First-principles data

| compound | case | functional | remark | Bader charge of the attacked Nb [e] | Bader charge of the leaving O [e] | Bader charge of the molecule's F [e] | Bader charge of the transferred H [e] |
|---|---|---|---|---|---|---|---|
| amorphous Nb2O5 | reaction Nb-O + HF → Nb-F + H-O of one molecule with one Nb-O bond, at one 1.83 Å bond picked as typical, with the attacked Nb bonded to 5 O, and the leaving O to 2 Nb at an angle of 136° to the bond, at the transition state | r²SCAN+rVV10 | a learned potential made the glass; other bonds change too; the attacked bond doesn't fully break; a higher saddle may lie on the way | 2.85 | -1.21 | -0.72 | 0.65 |